Computed values

Compound	Case	Functional	Remark	Result
the reaction Pt(MeCp)(CH3)3* → Pt(MeCp)(CH3)2* + CH3* on Pt(111)	-	optB88-vdW//rev-vdW-DF2	the same calculation in rev-vdW-DF2 missed its lab check; only an estimate, as no saddle converged	activation barrier relative to the adsorbed reactant 0.51 eV; E_TS − E(gas-phase reactant) -0.98 eV
gaseous SeCl(OSiMe3)	name: chloro(trimethylsiloxo)selenium	binary-encounter-Bethe (BEB) theory on Hartree-Fock orbitals with an ωB97M-V threshold	this method missed its lab check	maximum total electron ionization cross section σ_max 19.5 Å²